[DFT (r2SCAN)] Ba2RhSn4Zn3 (space group P-4m2): interband ε2 (3 eV) = 11, interband ε2 (5 eV) = 6.8